Formula & Space group & System & Functional & Result \\
\hline
Co$_{4}$Ni$_{2}$Al$_{5}$In & I4/mmm & - & PET-OMat-S (machine-learned potential) & B$_{0}$ 159 GPa \\
chalcopyrite MgSiN2 & I-42d & - & MACE-MPA-0 (machine-learned potential) & V/N 10.8 A^3/atom \\
Nb$_{2}$Zn & I4/mmm & - & MS2 & V/N 16.5 A^3/atom \\
MgSc$_{2}$O$_{4}$ & R3m & same cell size and shape as MgGa$_{2}$O$_{4}$ & HSE06 & computed direct band gap 6.000 eV \\